Computed values

NaLi3Np2S6 in C2/m was studied in r²SCAN, where its hole mass (along b) equals 1.6 m_e, its hole mass (at 15° from [10−1]) equals 6.8 m_e and its hole mass (at 25° from [101]) equals 7.0 m_e.
Rh2Zn2B in P4/mbm, #127 was studied in r²SCAN, where its permittivity at 633 nm (ε1) equals 11 and its permittivity at 633 nm (ε2) equals 11.
Within r²SCAN, Y2Pd5Ga in I4mm is found to have an elastic constant (C11) of 187 GPa, an elastic constant (C12) of 64.6 GPa, an elastic constant (C13) of 75.8 GPa, an elastic constant (C33) of 132 GPa, an elastic constant (C44) of 31.0 GPa and an elastic constant (C66) of 23.3 GPa.
Within r2SCAN+rVV10, Cs3Pb2Cl4F3 in Imm2, #44 is found to have an electrons per atom (filled shells, Cs 5p) of 6.0, a band centre from the valence band top (filled shells, Cs 5p) of -7.29 eV, an electrons per atom (filled shells, Pb 6s) of 1.9, a band centre from the valence band top (filled shells, Pb 6s) of -5.82 eV, an electrons per atom (filled shells, Pb 6p) of 0.8 and a band centre from the valence band top (filled shells, Pb 6p) of -3.59 eV.
LaGaO2S in P4mm, #99 was studied in r2SCAN shifted to the HSE06 gap, where its calculated onset above band gap equals 0.52 eV, its onset of direct absorption at 10 per μm equals 4.67 eV, its direct absorption at 589 nm equals 0.00 per μm and its efficiency of an ideal solar cell 0.5 μm thick by direct absorption equals 6.9 %.
Within r2SCAN+rVV10, Y3AsTe2 in P-3m1, #164 is found to have a field gradient Vzz (As) of 0.60 ×10²¹ V/m², a field gradient's asymmetry (As) of 0.00, a quadrupole coupling size (As) of 4.51 MHz, a highest NQR line (As) of 2.26 MHz, a field gradient Vzz (Te) of 2.14 ×10²¹ V/m² and a field gradient's asymmetry (Te) of 0.00.
Within r²SCAN, LaMg2In in F-43m is found to have a unscreened plasma energy of free electrons of 3.39 eV, a lowest plasmon of 11.22 eV, a sunlight absorbed by an opaque piece of 37 %, a daylight through a 10 nm film of 15 % and a mean interband ε2 from 800 to 2500 nm of 40.
Within r2SCAN+rVV10, InSbS3 in Pnma, #62 is found to have a shear modulus of 19.3 GPa, a Young's modulus of 49.1 GPa, a Poisson ratio of 0.27, a density of 4.67 g/cm³, a hydrostatic bulk modulus of 33.5 GPa and a universal anisotropy index of 0.92.
Within r²SCAN, Mg4IrPtGe2 in P-6m2, #187 is found to have a states at the Fermi level per eV per atom of its element (Ir 5d) of 0.24, a states at the Fermi level per eV per atom of its element (Pt 5d) of 0.13, a states at the Fermi level per eV per atom of its element (Ge 4s) of 0.038 and a states at the Fermi level per eV per atom of its element (Ge 4p) of 0.26.
Tl2WF6 in P21/c, #14 was studied in r2SCAN+U shifted to the HSE06 gap, where its refractive index at 589 nm (along b) equals 1.78, its refractive index at 589 nm (at 20° from c) equals 1.79 and its refractive index at 589 nm (at 48° from a) equals 1.82.
SrZnGa in Imm2, #44 was studied in r²SCAN, where its quadrupole coupling size (Ga) equals 19.8 MHz and its highest NQR line (Ga) equals 9.91 MHz.
Within HSE06, BaVSi2O7 in I4/m is found to have a calculated band gap of 4.19 eV.
Rb3HI2 in P-3m1, #164 was studied in r2SCAN+rVV10, where its hole mass (in the ab plane) equals 7.5 m_e.
Hf3Ni2Pd2P4 in Pm was studied in r²SCAN, where its electrons per atom (filled shells, Hf 5d) equals 3.1, its band centre from the Fermi level (filled shells, Hf 5d) equals -3.65 eV, its electrons per atom (filled shells, Ni 3d) equals 8.8, its band centre from the Fermi level (filled shells, Ni 3d) equals -2.71 eV, its electrons per atom (filled shells, Pd 4d) equals 9.2 and its band centre from the Fermi level (filled shells, Pd 4d) equals -4.08 eV.
MnHf(SO4)3 in R3c, #161 was studied in r2SCAN+U, where its nearest neighbours (S–O) equals 1.44 Å, its nearest neighbours (Hf–O) equals 2.05 Å and its nearest neighbours (Mn–O) equals 2.14 Å.
Within r²SCAN, YScCu2Ga2 in P-3m1, #164 is found to have an elastic constant (C11) of 215 GPa, an elastic constant (C12) of 64.1 GPa, an elastic constant (C13) of 42.5 GPa, an elastic constant (C33) of 155 GPa, an elastic constant (C44) of 51.7 GPa and an elastic constant (C14) of 6.7 GPa.